According to GGA-PBEsol, Fe9W2Hf in R-3m, rhombohedral has a density of states within about 0.4 eV of the Fermi energy of 1.257 states/eV per atom, a spin polarization near the Fermi level of -3.35 % and a largest atomic spin magnetic moment of 1.460 μ_B.
At the r²SCAN level, a Ca2SrO3(10-10) slab in P-3m1, trigonal (12.0 Å thick film) shows a surface energy γ of 2.03 J m⁻².
According to r2SCAN+SOC, an ordered Hf1.5Ti0.5Pd(110) slab in P4mm, tetragonal (6.8 Å thick film) has a density of states within about 0.2 eV of the Fermi energy of 0.940 states/eV per atom.
According to HSE, a two-dimensional crystal of TlGeF2Br in P21/m, monoclinic (thickness of 3 layers) has an ionization potential of 6.38 eV.
At the TM level, Fe2YGe2 in I4/mmm, tetragonal shows a density of states within about 0.2 eV of the Fermi energy of 0.694 states/eV per atom, a spin polarization near the Fermi level of -45.80 % and a largest atomic spin magnetic moment of 0.847 μ_B.
At the SevenNet-0+D3(BJ) (machine-learned potential) level, a neutral Cd-on-Hg antisite in CdHgS2 in I-42d (32-atom cell, from the pure elements) shows a defect formation energy of -0.98 eV.
According to PET-OMat-S (machine-learned potential), ordered AuCuAl0.5In1.5Te4 in C2, monoclinic has a volume per atom of 31.9 Å3/atom.
According to GGA-PBEsol, Ru3MoSi2 in P4/mmm, tetragonal has a density of states within about 0.2 eV of the Fermi energy of 0.418 states/eV per atom.
According to OFR2, ordered HfSi0.5Ge0.5O4 in I-4m2, tetragonal has a volume per atom of 11.1 Å3/atom.
At the r²SCAN level, a (0001) film of La (about 15 Å thick, with Ca for the outermost La) shows a density of states within about 0.2 eV of the Fermi energy of 2.140 states/eV per atom.
At the GGA-PBEsol level, RhIrMg4Ge2 in P-6m2, hexagonal shows a calculated band-gap energy of 0.00 eV.
At the r²SCAN level, a MnSn2Te4(100) slab in C2/m, monoclinic (20.3 Å thick film) shows a density of states within about 0.2 eV of the Fermi energy of 0.451 states/eV per atom, a spin polarization near the Fermi level of 11.89 % and a largest atomic spin magnetic moment of 4.028 μ_B.